Calculated properties

Calculations on neutral $\mathrm{Te_{Sn}}$ in monoclinic ordered Sn$_{0.5}$Ge$_{0.5}$Se$_{0.5}$Te$_{0.5}$ (#6) (32-atom cell, μ$_{i}$ = μ$_{i}$(pure element)) with r2SCAN (remark: doubtful: it includes the strain energy of another functional's geometry) yield an E$_{f}$ of 1.5 eV.

With PBEsol, we obtain for Mg2PtAg3O6 (C2/m) a wavenumber of the lowest-lying optical phonon at the Brillouin zone centre (negative if imaginary) of 79.87 cm^-1.

With r2SCAN+rVV10, we obtain for the (11-20) surface of Ba2NiCu (R3m) (8.6 Å film) a N(E) within ~0.2 eV of E$_{F}$ of 0.799 states/eV per atom.

With PBEsol, we obtain for a hexagonal Mg$_{2}$NiSi(11$\bar{2}$0) slab (#194) (slab thickness = 8.2 Å) a work function of 4.1 eV.

With PBEsol+DMFT, we obtain for a layered LiMoO$_{2}$(10$\bar{1}$0) slab (#166) (slab thickness = 4.8 Å) a calculated band gap E$_{g}$ of 0.0 eV.

With r2SCAN, we obtain for a hexagonal Sc$_{2}$CS(11$\bar{2}$0) slab (#194) (slab thickness = 3.4 Å) a calculated minimum direct energy gap of 1.679 eV.

With PBEsol+DMFT, we obtain for Be substituting for Fe in L12 Fe3Ga (Pm-3m) (8.33% Be) a highest long-lived on-site d-electron moment in the paramagnetic (PM) phase of 1.698 μB and a maximum instantaneous local moment of a d shell of 2.280 μB.

Calculations on Al substituting for Cd (next to 4 Te) in Cd4STe3 (Pmm2) (1 in 16) with rMS-RPBEl (remark: doubtful: it includes the strain energy of another functional's geometry) yield a substitutional energy of 0.7 eV.

With PET-OMat-S (machine-learned potential), we obtain for HfPtGe (P-62m) (remark: doubtful: the cell is unstable against strain in DFT) a Voigt–Reuss–Hill shear modulus of 35.37 GPa, a VRH Young's modulus of 99.03 GPa, a second-order elastic constant C$_{11}$ of 190.0 GPa, a second-order elastic constant C$_{12}$ of 157.1 GPa, a second-order elastic constant C$_{13}$ of 144.7 GPa and a second-order elastic constant C$_{33}$ of 209.6 GPa.

With OFR2, we obtain for neutral $\mathrm{V_{Nb}}$ in tetragonal Nb$_{2}$Sn (#139) (Nb-rich environment, 27 atoms per supercell) (remark: doubtful: it includes the strain energy of another functional's geometry) an E$_{f}$ of 2.2 eV.

Calculations on rhombohedral InBiTe$_{2}$ (#166) with r2SCAN yield a heat of formation of -0.3 eV per atom.

With rVV10, we obtain for neutral $\mathrm{Ga_{Se}}$ (site 1 of 2) in trigonal ordered Ga$_{0.75}$Al$_{0.25}$Se$_{0.5}$S$_{0.5}$ (#156) (32-atom cell, μ$_{i}$ = μ$_{i}$(pure element)) an E$_{f}$ of 2.7 eV.